Calculated properties

At the r²SCAN level, Hf2MnAl (P4/mmm) shows a ħω_p (intraband, unscreened) of 2.66 eV, an energy of the lowest plasmon mode of 16.54 eV, a solar absorptivity of the opaque material of 46 %, a visible transmittance T_vis at a film thickness of 10 nm of 14 %, an energy width ΔE of the hyperbolic window of 0.00 eV and an avg. Im ε_inter for λ from 800 to 2500 nm of 19.
At the r²SCAN level, HfZn (Pm-3m) shows a ħω_p (intraband, unscreened) of 2.78 eV, an energy of the lowest plasmon mode of 16.13 eV, a solar absorptivity of the opaque material of 44 %, a visible transmittance T_vis at a film thickness of 10 nm of 17 % and an avg. Im ε_inter for λ from 800 to 2500 nm of 30.